DFT results

Formula, Space group, System, Functional, Calculated Eg (direct) [eV]
barium metasilicate, P2₁2₁2₁, biaxially strained by -2.4% in the (100) plane, r2SCAN, 5.609
C₆H₈P₂O₄, P2₁/c, -, HSE06+D3(BJ), 3.760